Al6As5Sb [Pmm2], Si at the Al position (site 1 of 4), 1 out of 12 | vdW-DF3-opt1 (remark: doubtful: it includes the strain energy of another functional's geometry) | substitution energy E_sub: 1.8 eV
ordered Si1.5Ge0.5C [P1], P at the Si position (site 1 of 6), 1 out of 12 | r²SCAN | substitution energy E_sub: 1.5 eV
intermetallic V7Pd [I4/mmm], Au at the Pd position, 1 out of 4 | r2SCAN+rVV10 | substitution energy E_sub: 0.3 eV
Bi2Se3O10 [C2/c], In substituting for Bi, 1 in 4 | HSE | substitution energy E_sub: -0.3 eV
calcium chromium nickel arsenide CaCrNiAs2 [I-4m2], W at the Cr position, 1 out of 5 | WC (remark: doubtful: it includes the strain energy of another functional's geometry) | substitution energy E_sub: 0.9 eV
In8P4As3Sb [P3m1], Ge at the As position (site 3 of 3), 1 out of 9 | HSE | substitution energy E_sub: 1.4 eV
ilmenite-type zinc metatitanate, Se at the Zn position, 1 out of 8 | SCAN (remark: doubtful: it includes the strain energy of another functional's geometry) | substitution energy E_sub: 4.9 eV
ditantalum pentoxide [Cmmm], Ru at the Ta position, 1 out of 8 | r²SCAN | substitution energy E_sub: 8.0 eV
CsCu3S2 [P-3m1], As substituting for S, 1 in 12 | r2SCAN+D3(BJ) | substitution energy E_sub: 2.4 eV
Mg3Sc2SiO8 [Cm], Cu substituting for Mg (site 1 of 3), 1 in 6 | PET-OMat-S (machine-learned potential) | substitution energy E_sub: 4.8 eV
tin bismuth selenide Sn5BiSe6 [C2/m], Al at the Sn position (site 3 of 3), 1 out of 20 | PET-OMat-S (machine-learned potential) (remark: doubtful: it relaxed to a cell whose proportions differ from the given one's by over 8%) | substitution energy E_sub: 0.2 eV
Sn3Ge5 [Cm], Al substituting for Sn (site 3 of 3), 1 in 12 | PET-OMAD-S (machine-learned potential) | substitution energy E_sub: 0.1 eV
intermetallic NbAuAl [P-6m2], Ge at the Al position, 1 out of 12 | r2SCAN+SOC (remark: doubtful: it includes the strain energy of another functional's geometry) | substitution energy E_sub: 0.6 eV
intermetallic Ru3PtGa4 [R-3m], Cd at the Ga position (14-fold site), 1 out of 16 | GGA-PBEsol | substitution energy E_sub: 1.6 eV
MgMnIn4S8 [R3m], P substituting for S (next to 3 In and 1 Mg), 1 in 16 | GGA-PBEsol (remark: not the ground state) | substitution energy E_sub: 1.8 eV
intermetallic ScIr2In [P4/mmm], Pd at the Ir position, 1 out of 16 | MACE-MPA-0 (machine-learned potential) | substitution energy E_sub: -0.3 eV
zincblende magnesium telluride, Cl at the Te position, 1 out of 16 | r²SCAN | substitution energy E_sub: 1.0 eV
silver zinc aluminum selenide AgZn2AlSe4 [I-42m], Ga at the Al position, 1 out of 5 | PET-OMat-S (machine-learned potential) | substitution energy E_sub: 0.7 eV
intermetallic Ca2Mg3Ir [P63/mmc], La at the Ca position, 1 out of 12 | GGA-PBEsol | substitution energy E_sub: -0.1 eV
In3GaP2As2 [R3m], Sn at the P position (site 1 of 4), 1 out of 12 | GGA-PBEsol (remark: doubtful: it relaxed to a cell whose proportions differ from the given one's by over 8%) | substitution energy E_sub: 1.6 eV
rhombohedral barium metatitanate [R3m], Pt at the Ti position, 1 out of 9 | PET-OMat-S (machine-learned potential) | substitution energy E_sub: 8.1 eV
Hf3TiSe6Te2 [P2/m], I at the Se position (next to 3 Hf), 1 out of 24 | r²SCAN (remark: doubtful: it includes the strain energy of another functional's geometry) | substitution energy E_sub: 0.6 eV
bromellite (beryllium monoxide), Si at the Be position, 1 out of 24 | r²SCAN | substitution energy E_sub: 7.6 eV
intermetallic RuIrCu2Al8 [C222], Pb at the Al position (next to 11 Al, 2 Cu, 1 Ir and 1 Ru), 1 out of 24 | GGA-PBEsol | substitution energy E_sub: 1.3 eV
intermetallic TiCoNiGa [F-43m], Mo at the Ti position, 1 out of 8 | PET-OMat-S (machine-learned potential) | substitution energy E_sub: 1.7 eV
barium metaniobate [Pbam], Pb at the Nb position, 1 out of 8 | r²SCAN | substitution energy E_sub: 9.3 eV
intermetallic SrIrRh2Ga4 [R-3m], Ba at the Sr position, 1 out of 4 | r2SCAN+SOC | substitution energy E_sub: 0.2 eV
β′-Mg9Si5, Ni at the Si position (site 2 of 3), 1 out of 10 | SevenNet-l3i5 (machine-learned potential) | substitution energy E_sub: -0.4 eV
YBiO2I2, Te at the I position (next to 1 Bi, 4 I, 4 O and 4 Y) in a sheet, 1 out of 8 | MACE-MPA-0 (machine-learned potential) | substitution energy E_sub: 1.1 eV
CaYPd4Al2 [P-6m2], Ta substituting for Y, 1 in 4 | AM05 (remark: doubtful: it includes the strain energy of another functional's geometry) | substitution energy E_sub: 2.2 eV
CdAl4As4Se [R3m], Ge substituting for As (site 1 of 4), 1 in 16 | GGA-PBEsol | substitution energy E_sub: 1.7 eV
Sc6Al2N [Fm-3m], Pb substituting for Al, 1 in 8 | OFR2 (remark: doubtful: it includes the strain energy of another functional's geometry) | substitution energy E_sub: -0.2 eV